AuPd4Mn (Cmmm) by r2SCAN → sizes of spin moments (with spin-orbit coupling, Mn) 4.24 μB
CNTSe (C2) by r2SCAN → sizes of spin moments (with spin-orbit coupling, Ni) 1.18 μB
TaCo3Zn2 (Cmmm) by r2SCAN → sizes of spin moments (with spin-orbit coupling, Co) 1.18 μB
NiRa2Br6 (P2_1/c) by r2SCAN+U+rVV10 → sizes of spin moments (with spin-orbit coupling, Ni) 1.62 μB
TaNiLi4O6 (C2) by r2SCAN+U → sizes of spin moments (with spin-orbit coupling, Ni) 0.98 μB
MnCu2Rb2Te4 (C2/m) by r2SCAN+rVV10 → sizes of spin moments (with spin-orbit coupling, Mn) 3.98 μB, net spin moment (with spin-orbit coupling) 3.81 μB per formula unit
V2URbO8 (P-3m1) by r2SCAN+U → sizes of spin moments (with spin-orbit coupling, U) 0.83 μB, net spin moment (with spin-orbit coupling) 0.93 μB per formula unit
IrKCl6 (F-43m) by r2SCAN+rVV10 → sizes of spin moments (with spin-orbit coupling, Ir) 0.72 μB, net spin moment (with spin-orbit coupling) 1.57 μB per formula unit
UY2K3S6 (C2/m) by r2SCAN+rVV10 → sizes of spin moments (with spin-orbit coupling, U) 2.45 μB, net spin moment (with spin-orbit coupling) 2.88 μB per formula unit
Al2CuIr2FeTi2 (P-4m2) by r2SCAN → sizes of spin moments (with spin-orbit coupling, Fe) 1.77 μB
NaLa2USe6 (R3) by r2SCAN+rVV10 → sizes of spin moments (with spin-orbit coupling, U) 1.20 μB
VTa3Se8 (R-3m) by r2SCAN+rVV10 → sizes of spin moments (with spin-orbit coupling, V) 1.90 μB
Cs3NpF7 (Cm) by r2SCAN → sizes of spin moments (with spin-orbit coupling, Np) 2.47 μB
SnCuFeTi (F-43m) by r2SCAN → sizes of spin moments (with spin-orbit coupling, Fe) 2.14 μB
HfVAt6 (P-31m) by r2SCAN+rVV10 → sizes of spin moments (with spin-orbit coupling, V) 2.59 μB
OsTl3Cs2O6 (C2/m) by r2SCAN → sizes of spin moments (with spin-orbit coupling, Os) 0.41 μB, net spin moment (with spin-orbit coupling) 0.94 μB per formula unit